Calculated properties

crystal; space group; case; functional; remark; result
Co; P6_3/mmc; substrate-free layer, 1.84 nm thick, parallel to the (11-20) plane, 15 atomic layers thick, [0001] transport at 300 K, states projected onto atom-centered spheres; GGA-PBEsol; a lower magnetic state may have been missed; "layer-resolved ballistic conductance fraction (layer 7 from the top) 7.2 %; layer-resolved ballistic conductance fraction (layer 8 from the top) 7.3 %; layer-resolved ballistic conductance fraction (layer 9 from the top) 7.2 %; layer-resolved ballistic conductance fraction (layer 10 from the top) 7.3 %; layer-resolved ballistic conductance fraction (layer 11 from the top) 6.7 %; layer-resolved ballistic conductance fraction (layer 12 from the top) 6.7 %"
AlTi; P4/mmm; substrate-free layer, 2.95 nm thick, parallel to the (110) plane, indices of the four-atom cell, 21 atomic layers, Al-terminated on both faces, 300 K, current along [1-10], projected onto atomic spheres; r²SCAN; "magnetic here, unlike the bulk, perhaps spuriously; functionals differ widely on its moments"; "G_layer/G_total (ballistic, layer 7 from the top, Al) 0.5 %; G_layer/G_total (ballistic, layer 8 from the top, Ti) 10.4 %; G_layer/G_total (ballistic, layer 9 from the top, Al) 0.6 %; G_layer/G_total (ballistic, layer 10 from the top, Ti) 10.5 %; G_layer/G_total (ballistic, layer 11 from the top, Al) 0.5 %"
Al3Pd2; P-3m1; substrate-free layer, 1.03 nm thick, parallel to the (0001) plane, 10-atomic-layer slab, Al-terminated on both sides, unrelaxed spacing of 1.02 Å to the subsurface Pd layer, T = 300 K, transport along [11-20], projected onto atomic spheres; r²SCAN; -; "G_layer/G_total (ballistic, layer 1 from the top, Al) 4.0 %; G_layer/G_total (ballistic, layer 2 from the top, Pd) 18.6 %; G_layer/G_total (ballistic, layer 3 from the top, Al) 4.1 %; G_layer/G_total (ballistic, layer 4 from the top, Pd) 19.9 %; G_layer/G_total (ballistic, layer 5 from the top, Al) 3.5 %"
CoSi2; Fm-3m; free-standing 1.13 nm thick (110) film, 6 atomic layers, with 5 Cl atoms/nm² adsorbed in an ordered layer on the top face, 300 K, current along [1-10], by projection on atomic spheres; r²SCAN; -; relative contribution of atomic layer 6 from the top (cobalt and silicon) to the ballistic conductance 24.3 %
TiSi2; Cmcm; substrate-free layer, 1.82 nm thick, parallel to the (110) plane, [001] transport at 300 K, 32-atomic-layer slab with two Si-terminated surfaces, each cleaved 0.40 Å above the underlying Si layer, from projections onto atom-centered spheres; r²SCAN; -; "G_layer/G_total (ballistic, layer 1 from the top, Si) 3.6 %; G_layer/G_total (ballistic, layer 2 from the top, Si) 1.9 %; G_layer/G_total (ballistic, layer 3 from the top, Si) 2.9 %; G_layer/G_total (ballistic, layer 4 from the top, Ti) 10.4 %; G_layer/G_total (ballistic, layer 5 from the top, Ti) 8.1 %; G_layer/G_total (ballistic, layer 6 from the top, Si) 0.8 %"
RhSi; Pnma; substrate-free layer, 1.28 nm thick, parallel to the (001) plane, 16-atomic-layer slab, Si-terminated on both sides, unrelaxed spacing of 0.93 Å to the subsurface Rh layer, T = 300 K, transport along [010], projected onto atomic spheres; r²SCAN; -; "G_layer/G_total (ballistic, layer 7 from the top, Rh) 10.3 %; G_layer/G_total (ballistic, layer 8 from the top, Si) 1.2 %"
AlOs; Pm-3m; freestanding [111]-oriented nanowire, 0.81 nm in diameter,, 20 atoms/cell, cell formula Al10Os10, 300 K, I ∥ wire axis, site-projected within atomic spheres; r²SCAN; "partly reconstructed from the ideal cut; magnetic here, unlike the bulk, perhaps spuriously; functionals differ widely on its moments; another spin state competes; another spin state is nearly tied, and may conduct very differently"; fraction of the ballistic conductance carried by undercoordinated atoms 85.0 %
Ta2Si; I4/mcm; substrate-free layer, 1.6 nm thick, parallel to the (110) plane, 15-atomic-layer slab, Ta-terminated on both sides, unrelaxed spacing of 0.75 Å to the subsurface Si layer, T = 300 K, transport along [1-1-1], projected onto atomic spheres; r²SCAN; -; "G_layer/G_total (ballistic, layer 1 from the top, Ta) 9.6 %; G_layer/G_total (ballistic, layer 2 from the top, Si) 2.3 %; G_layer/G_total (ballistic, layer 3 from the top, Ta) 6.0 %; G_layer/G_total (ballistic, layer 4 from the top, Ta) 11.9 %; G_layer/G_total (ballistic, layer 5 from the top, Ta) 5.9 %; G_layer/G_total (ballistic, layer 6 from the top, Si) 0.8 %"
TaSi2; P6_222; freestanding [10-10]-oriented nanowire, 0.82 nm in diameter,, 30 atoms/cell, cell formula Ta10Si20, 300 K, I ∥ wire axis, site-projected within atomic spheres; r²SCAN; -; fraction of the ballistic conductance carried by undercoordinated atoms 90.0 %
TaN; P-6m2; free-standing 1.3 nm thick (0001) film, 9 atomic layers, both faces Ta-terminated, with 6.7 F atoms/nm² adsorbed in an ordered layer on the top face, 300 K, current along [11-20], by projection on atomic spheres; r²SCAN; a slightly lower magnetic state may exist; "fraction of the ballistic conductance carried by the adsorbed F atoms 0.6 %; G_layer/G_total (ballistic, layer 1 from the top, Ta) 12.5 %; G_layer/G_total (ballistic, layer 2 from the top, N) 0.8 %; G_layer/G_total (ballistic, layer 3 from the top, Ta) 3.9 %; G_layer/G_total (ballistic, layer 4 from the top, N) 0.1 %; G_layer/G_total (ballistic, layer 5 from the top, Ta) 3.4 %"
MoP; P-6m2; substrate-free layer, 1.13 nm thick, parallel to the (11-20) plane, 7 atomic layers thick, top surface covered by an ordered chlorine overlayer at 5.6 atoms nm⁻², T = 300 K, current ∥ [0001], from atomic-sphere projections; r²SCAN; "magnetic here, unlike the bulk, perhaps spuriously; functionals differ widely on its moments; the adsorbed atoms are so close that they probably repel and overlap"; "relative contribution of atomic layer 6 from the top (molybdenum and phosphorus) to the ballistic conductance 13.2 %; relative contribution of atomic layer 7 from the top (molybdenum and phosphorus) to the ballistic conductance 18.3 %"
Ta2N; P-3m1; free-standing 3.92 nm thick (0001) film, 24 atomic layers, both faces Ta-terminated and cut 1.26 Å above the next N layer, 300 K, current along [11-20], by projection on atomic spheres; r²SCAN; -; "G_layer/G_total (ballistic, layer 7 from the top, Ta) 6.0 %; G_layer/G_total (ballistic, layer 8 from the top, N) 0.8 %; G_layer/G_total (ballistic, layer 9 from the top, Ta) 5.9 %; G_layer/G_total (ballistic, layer 10 from the top, Ta) 6.4 %; G_layer/G_total (ballistic, layer 11 from the top, N) 1.0 %; G_layer/G_total (ballistic, layer 12 from the top, Ta) 6.2 %"
ScAl2; Fd-3m; substrate-free layer, 1.53 nm thick, parallel to the (111) plane, 13-atomic-layer slab, Al-terminated on both sides, unrelaxed spacing of 1.64 Å to the subsurface Sc layer, T = 300 K, transport along [10-1], projected onto atomic spheres; r²SCAN; -; G_layer/G_total (ballistic, layer 7 from the top, Al) 1.1 %